1. TiPbSe$_{3}$ (space group No. 160), niobium substituting for titanium, with 25% niobium: rev-vdW-DF2 DOS within ~0.4 eV of E$_{F}$ 0.493 states/eV per atom
2. Al$_{3}$Ag$_{2}$Ni (space group No. 123), (110) facet, thickness t = 8.4 Å: DFT-PBE work function 4.56 eV
3. Zr2Ta5C7 (space group P-1), neutral C vacancy (site 3 of 4), 28-atom cell: DFT-PBE DOS within ~0.4 eV of E$_{F}$ 0.287 states/eV per atom
4. Ga5AlSiAs5 (space group R3), middle pair: PBE+D3(BJ) theoretical energy separation between the highest filled and lowest empty states 0.000 eV
5. ZrHfSi$_{2}$ (space group No. 31), (100) facet, thickness t = 5.6 Å: PW91 DOS within ~0.2 eV of E$_{F}$ 0.396 states/eV per atom
6. Zn$_{2}$SeTe (space group No. 160), neutral selenium vacancy, vs. pure elements, 28 atoms/cell: DFT (LDA) (remark: doubtful: it includes the strain energy of another functional's geometry) E$_{form}$ 3.59 eV
7. GaAl$_{2}$InO$_{6}$ (space group No. 146): SevenNet-l3i5 (machine-learned potential) E$_{f}$ -2.30 eV per atom
8. CuPt-type AlInP$_{2}$, (11$\bar{2}$0) facet, thickness t = 8.1 Å: DFT-PBE electron affinity (EA) 4.02 eV
9. HInO$_{2}$ (space group No. 31), (100) facet, thickness t = 4.9 Å: DFT (LDA) γ$_{surf}$ 1.57 J m⁻²
10. delafossite CuLaO$_{2}$ (space group No. 166), neutral copper self-interstitial, -1.5% biaxial strain in the (0001) plane of the ordered structure, 28-atom supercell: DFT-PBE maximum change in position of a host atom 0.149 Å
11. akimotoite (MgSiO$_{3}$), (11$\bar{2}$0) facet, thickness t = 7.1 Å: HSEsol theoretical band gap 5.32 eV [experiment: bulk MgSiO3 (enstatite, Pbca): band gap = 8.8 eV (300 K, normal-incidence specular reflectance)]
12. hexagonal-diamond Ge, (11$\bar{2}$0) facet, H-terminated 16.2 Å slab: PET-OMAD-S (machine-learned potential) E$_{surf}$ with the bulk solid and H$_{2}$ molecules as reference states 0.329 J m⁻²